Task: estimate the RPBE ΔSCF on r2SCAN+rVV10 geometries result for an Al atom (bonded to 3 H and N, and to 3 Mo of the surface) of intact adsorbed AlH3(NMe3) on pristine molybdenum (110) substrate (coverage 0.89 per nm²) (remark: not checked against measurements; at best metastable, as a reacted form is lower).
Answer: core-level Al 2p3/2 binding-energy shift (relative to Al bonded to 3 H and N in gaseous AlH3(NMe3), after adding the adsorbate-free surface's work function) -0.76 eV

Task: estimate the PBEsol ΔSCF on r2SCAN+rVV10 geometries result for an Al atom (bonded to 3 Cl, and to O of the surface) of intact adsorbed AlCl3 on AlN(10-10) surface with every topmost Al capped by one OH and every topmost N by one H (coverage 1.08 per nm²) (remark: its lab check passed, but had no case like this; the surface is metastable, as it has a lower form; a bond of the surface opens).
Answer: core-level Al 2p3/2 binding-energy shift (relative to the substrate's own line) 0.63 eV

Q: What does PBEsol ΔSCF on r2SCAN+rVV10 geometries give for a surface Al atom (bonded to 6 Ru and 3 Al, and to Ni of the adsorbate; 0.1 Å below the adsorbate-free surface's top heavy atom; one of 2 alike) beside intact adsorbed NiCp2 on clean RuAl(110) slab (coverage 1.00 per nm²) (remark: its lab check passed, but had no case like this; partly dissociated, with a bond stretched by over 18%)?
A: The core-level Al 2p3/2 binding-energy shift (relative to the substrate's own line) is 0.04 eV.

Q: What does RPBE ΔSCF on r2SCAN+rVV10 geometries give for an Al atom (bonded to H and 2 C, and to N of the surface) of intact adsorbed AlHMe2 on clean TiN(100) slab (coverage 0.86 per nm²) (remark: not checked against measurements)?
A: The core-level Al 2p3/2 binding-energy shift (relative to Al bonded to H and 2 C in gaseous AlHMe2, after adding the adsorbate-free surface's work function) is -3.57 eV.